GeSiO4 [P21/c], (010) surface, 8.7 Å film; HSE06@PBE; EA: 5.19 eV
ScInAl2O6 [P-3m1], (10-10) surface, 5.6 Å film; DFT-PBEsol; EA: 4.04 eV
GeP [C2/m], sheet, 1 layer; PBE0@PBE; EA: 3.30 eV
brucite MgH₂O₂ [P3̄m1], two-dimensional (2D) nanosheet, number of layers: 1; PBE+rVV10L; EA: 1.28 eV
PtSSe, two-dimensional (2D) nanosheet; LDA+SOC (remark: doubtful); EA: 4.43 eV
delta-GaSe [P63mc], sheet, 4 layers; PBE+D3(BJ); EA: 4.11 eV; vs experiment: GaSe (phase not stated): electron affinity 3.35 eV
(001) alpha-cristobalite SiO₂ surface [P4₁2₁2], film 5.3 angstroms in thickness; PBE+D3(BJ); EA: 4.15 eV; vs experiment: SiO2 (amorphous): electron affinity 0.9 eV (298 K)
(112̄0) PbSnSe₂ surface [R3̄m], film 4.3 angstroms in thickness; DFT-PBEsol; EA: 3.46 eV
(112̄0) Sr₂H₃I surface [P3̄m1], film 8.5 angstroms in thickness; DFT (LDA); EA: 1.73 eV
As₂S₃ [P2₁/c], two-dimensional (2D) nanosheet, number of layers: 1; PBE+D3(BJ); EA: 3.81 eV
(010) CaCdS₂O₈ surface [Amm2], film 6.9 angstroms in thickness; HSE06@PBE; EA: 3.15 eV
In5GaAs6 [Cm], (010) surface, 13.0 Å film; DFT (LDA); EA: 4.54 eV
In4AlGaSe6, sheet; DFT-PBEsol (remark: doubtful); EA: 4.24 eV
CdMnCl₄ [C2/m], two-dimensional (2D) nanosheet, 2 ML; DFT (LDA); EA: 4.86 eV
Ge2SiN4 [P21/m], (010) surface, 6.1 Å film; DFT-PBEsol; EA: 4.88 eV
InI, (001) film, about 12 Å thick, with K for the outermost In; DFT-PBEsol; EA: 2.39 eV
(110) GaSb-I surface, film 4.4 angstroms in thickness; PBE+rVV10L; EA: 3.94 eV; vs experiment: electron affinity 4.06 eV (single crystal, (110) face, photoelectric threshold minus gap)
(100) BaAl₂Te₄ surface [I422], film 16.9 angstroms in thickness; DFT (r2SCAN); EA: 3.56 eV
(112̄0) SrZn₂N₂ surface [P3̄m1], film 7.1 angstroms in thickness; PBE+D3; EA: 3.01 eV
(100) Cs₂Se₃ surface [Cmc2₁], film 12.2 angstroms in thickness; DFT-PBE; EA: 3.51 eV
BiSbSe₃, two-dimensional (2D) nanosheet; DFT-PBE; EA: 5.06 eV
(010) YTaO₄ surface [P2₁/c], film 7.4 angstroms in thickness; HSE06@PBE; EA: 3.26 eV
(112̄0) MgZnSSe surface [P3m1], film 8.1 angstroms in thickness; PBE+U; EA: 3.50 eV
(112̄0) ordered CdSe₀.₅Te₀.₅ surface [R3m], film 6.7 angstroms in thickness; DFT-PBEsol; EA: 4.01 eV
(112̄0) Sr₂Cl₂BrI surface [R3m], film 4.8 angstroms in thickness; PBE+D3; EA: 2.26 eV
ordered GaSe₀.₅S₀.₅ [R3m], two-dimensional (2D) nanosheet, 2 ML; PBE+D3(BJ) (remark: doubtful); EA: 4.27 eV
matlockite-type CaHBr, two-dimensional (2D) nanosheet, 2 ML; PBE+D3; EA: 2.70 eV
(110) chalcopyrite CuInSe₂ surface, film 6.2 angstroms in thickness; DFT-PBE; EA: 4.33 eV; vs experiment: CuInSe2 (I-42d): electron affinity 4.58 eV
PbSnTe₂, (110) slab, around 10 Å thick, {100} surface in the parent cubic setting; DFT (LDA); EA: 4.09 eV
(001) cotunnite HfO₂ surface [Pnma], film 6.5 angstroms in thickness; DFT (r2SCAN); EA: 2.64 eV; vs experiment: HfO2 (phase not stated): electron affinity 2.5 eV
(001) ordered Hf₀.₅Ti₀.₅O₂ surface [P4̄2₁m], film 18.5 angstroms in thickness; revPBE; EA: 2.35 eV
MoSSe [P6₃mc], two-dimensional (2D) nanosheet, number of layers: 1; PBE+D3(BJ) (remark: doubtful); EA: 4.30 eV